Calculated properties

HSE06 gives Al3BAs4 (space group Cm) a theoretical minimum direct energy gap of 1.647 eV.
r2SCAN predicts that V2CoGa (space group Immm) (applied [001]–[010] shear of +3.38%) has an average distance from each atom to its closest neighbor of 2.472 Å, a min. Ga–1NN distance of 2.473 Å and a longest Ga–neighbour distance in the first coordination sphere of 3.004 Å.
GW (G0W0@r²SCAN) gives C8H9NOS (space group P-1) (at 3 GPa) a theoretical energy gap of 5.51 eV.
PBEsol predicts that HfTiAg (space group I4mm) has a formation energy of -0.09 eV per atom.
r²SCAN+D4 predicts that C5H5ClIN (space group P21/m) has a hole effective mass (harmonic mean over directions) of 3.409 m0.
SCAN predicts that Si4CSn3 (space group Pmm2) (-1% biaxial strain in the (001) plane) has an electronic density of states near the Fermi level (within about 0.2 eV) of 0.121 states/eV per atom.
PBEsol gives ordered Hg0.25Zn0.75S0.5Se0.5 (space group R3m) a formation energy of -0.57 eV per atom.
r2SCAN predicts that Mn2S3 (space group R-3c) (-0.5% biaxial strain in the (0001) plane) has an electronic density of states near the Fermi level (within about 0.2 eV) of 0.458 states/eV per atom and a highest spin magnetic moment among all atomic sites of 2.895 μB.
r2SCAN predicts that Cu3VSe2Te2 (space group Cmm2) (atomic ordering with P1 symmetry) has a mean atomic volume of 23.7 Å³ per atom.
PET-MAD-S 1.6 (machine-learned potential) predicts that Cd2SnSe3S (space group Cm) (remark: without LO-TO splitting) has an ω_max(Γ) of 324 cm^-1.
r2SCAN predicts that Ti2HfIr2CoAl2 (space group P-4m2) has a formation energy of -0.69 eV per atom.
SG4 predicts that YScZr6Cu4 (space group Amm2) has a theoretical energy gap of 0.00 eV.